When unstrained ZnO (P63mc) is measured, the band gap is 3.2 eV (bulk).
Q: What does PBE give for wurtzite zinc monoxide (P6$_{3}$mc) (+5.4% shear deformation between [0001] and [11$\bar{2}$0])?
A: The computed smallest direct gap is 0.676 eV.

Q: What does r2SCAN0 give for strontium lanthanum titanium oxide (SrLa$_{2}$TiO$_{6}$) (R32)?
A: The computed smallest direct gap is 4.594 eV.

Task: estimate the HSEsol result for MgPb$_{2}$S$_{2}$Se (P3m1) (cell parameters taken from MgCd$_{2}$S$_{2}$Se).
Answer: computed smallest direct gap 0.853 eV

As measured, ZnS (P63mc) has a band gap of 3.85 eV (4H).
Task: estimate the PBEsol result for 4H-zinc monosulfide (P6$_{3}$mc).
Answer: computed smallest direct gap 2.122 eV

Q: What does PBE give for cubic perovskite GeTiO$_{3}$?
A: The computed smallest direct gap is 2.159 eV.

Measurements on HfO2 (phase not stated) find a smallest direct gap of 5.9 eV.
Q: What does PW91 give for rutile hafnium(IV) oxide?
A: The computed smallest direct gap is 3.897 eV.

Q: What does PBEsol give for calcium titanium tin oxide (Ca$_{2}$TiSnO$_{6}$) (I4/m)?
A: The computed smallest direct gap is 3.382 eV.

Task: estimate the B3LYP result for Tl$_{5}$RbCl$_{5}$Br (Pmmm).
Answer: computed smallest direct gap 3.873 eV

Q: What does HSE06@PBE give for KBiHf2O6 (Pmm2) (at 5 GPa)?
A: The computed smallest direct gap is 5.179 eV.

Task: estimate the PBE result for ordered Hf$_{0.5}$Zr$_{0.5}$O$_{2}$ (I$\bar{4}$m2).
Answer: computed smallest direct gap 4.252 eV

In the lab, GaP0.5As0.5 (alloy, F-43m) shows a smallest direct gap of 2.04 eV (polycrystal, 1e+17 carriers per cm³, 300 K, electroreflectance).
Q: What does HSE06@PBE give for CuAu-ordered Ga2PAs (P-4m2) (+1% uniaxial strain along [001])?
A: The computed smallest direct gap is 1.881 eV.

Task: estimate the PBEsol result for a free-standing 2D crystal of GeBiSbTe₄ (both in-plane lattice constants changed by +0.5%).
Answer: computed smallest direct gap 0.569 eV